crystal, space group, case, lab value, functional, remark, result
Cd2SnO4, Pbam, "Re substituting for Sn, 1 in 4", -, mTASK, -, theoretical largest energy gap near the Fermi level 1.011 eV; theoretical ε(lowest unoccupied) − ε(highest occupied) 0.156 eV
ordered HfAs₀.₅P₀.₅, "P6₃/mmc, hexagonal", -, -, r2SCAN-L, doubtful: it includes the strain energy of another functional's geometry, formation enthalpy -1.25 eV per atom
Cs₂BiF₆, "P3̄m1, trigonal", -, -, vdW-DF3-opt1, doubtful: it includes the strain energy of another functional's geometry, formation enthalpy -2.58 eV per atom
Ag₂HgGeSe₂Te₂, "C2, monoclinic", "Cd substituting for Hg (Cd_Hg), 1 out of 4", -, r2SCAN0, -, theoretical largest energy gap near the Fermi level 1.385 eV; theoretical ε(lowest unoccupied) − ε(highest occupied) 1.385 eV
Ti₂V₂GaS₈, "Imm2, orthorhombic", -, -, HISS, -, highest spin magnetic moment among all atomic sites 2.103 μ_B
HfTi₂N₂, "Immm, orthorhombic", -, -, LDA, doubtful: it includes the strain energy of another functional's geometry, formation enthalpy -2.07 eV per atom
InAl₂P₃(0 1 0) slab, "Cc, monoclinic", 5.9 Å thick film, -, r²SCAN, -, E_vac − E_CBM 4.66 eV
TaMo₃Se₇Te, "P3m1, trigonal", "Br substituting for Te (Br_Te), 1 out of 4", -, optB88-vdW, "doubtful: the cells may differ in a second way, such as a distortion that only some of them made, so their differences needn't come from the stated change", electronic DOS in a window of about ±0.4 eV centered on the Fermi energy 0.280 states/eV per atom
BaCuGe3, -, "(100) film, about 9 Å thick (on the ordered crystal's own axes), with Pt for the outermost Cu", -, r²SCAN, doubtful, electronic DOS in a window of about ±0.2 eV centered on the Fermi energy 0.341 states/eV per atom
SnHg3Se4, I-42m, -, -, HSE06, -, V/N 31.6 Å3/atom
RbMg₄Sb₃, "P4/mmm, tetragonal", -, -, HISS, -, theoretical largest energy gap near the Fermi level 1.415 eV; theoretical ε(lowest unoccupied) − ε(highest occupied) 1.415 eV
ordered Cd₀.₈Zn₀.₂S, "Cm, monoclinic", "Ga substituting for Cd (Ga_Cd) (site 4 of 4), 1 out of 12", -, HSE06, -, theoretical largest energy gap near the Fermi level 1.849 eV; theoretical ε(lowest unoccupied) − ε(highest occupied) 0.000 eV
Ti₂Sn, -, "(101̄0)-oriented slab, ca. 8 Å thick", -, PBEsol, -, electron work function 4.23 eV
gamma-Ti3O5, C2/c, "Se substituting for O (site 1 of 3), 1 in 20", -, MS-B86bl, "doubtful: the average over energy may be far from the value at the Fermi level itself, and can even change the other way", electronic DOS in a window of about ±0.4 eV centered on the Fermi energy 0.614 states/eV per atom
Sc₄SbTe₃, "I4/mmm, tetragonal", "neutral Te vacancy (V_Te) (site 1 of 2), supercell size: 32 atoms", -, PBEsol, -, average outward displacement of the defect's nearest neighbors -0.017 Å; max. displacement of host atoms 0.023 Å
VWMo₂Si₈, "Cmm2, orthorhombic", -, -, r²SCAN, -, electronic DOS in a window of about ±0.4 eV centered on the Fermi energy 0.252 states/eV per atom
TaCo₂Ni(1 0 0) slab, "I4̄m2, tetragonal", 5.4 Å thick film, -, PBEsol, -, surface energy γ 3.21 J m-2
ScMoC₂, "P6₃/mmc, hexagonal", -, -, PBEsol, -, formation enthalpy -0.46 eV per atom
tetragonal WO3, P4/ncc, "Zn substituting for W, 1 in 8", undoped WO3 (P21/c): band gap 2.8 eV (approximate), PBE0, -, theoretical largest energy gap near the Fermi level 2.241 eV; theoretical ε(lowest unoccupied) − ε(highest occupied) 0.780 eV; total spin magnetic moment of the cell 4 μ_B; highest spin magnetic moment among all atomic sites 1.356 μ_B
V₂IrCoSi₂, "Pm, monoclinic", "neutral vanadium vacancy (Vac_V) (site 4 of 8), relative to the pure elements, supercell of 48 atoms", -, r2SCAN+rVV10, -, energy of formation 3.12 eV
ordered W₀.₆Mo₀.₄SSe, "Cm, monoclinic", "two-dimensional crystal, 2 monolayers", -, HISS, -, electron effective mass 0.35 m₀
SrMgZnGe₂, "I4̄m2, tetragonal", "neutral antisite Ge on the Zn sublattice (Ge_Zn), supercell size: 25 atoms", -, optB88-vdW, -, electronic DOS in a window of about ±0.4 eV centered on the Fermi energy 0.350 states/eV per atom
MgHgZn4S6, P3m1, "neutral Hg-on-Zn antisite (site 1 of 4), 36-atom cell, from the pure elements", -, PBEsol, -, energy of formation 1.29 eV
Zr₂TiSiO₈, "Cmm2, orthorhombic", "Hf substituting for Zr (Hf_Zr) (site 1 of 2), 1 out of 8", -, HSE06, -, unit-cell edge length a 6.487 Å; unit-cell edge length b 6.544 Å; c lattice constant 6.094 Å; average distance from the dopant site to its 6 nearest neighbors 2.069 Å; relative variation of the volume per atom -0.088 %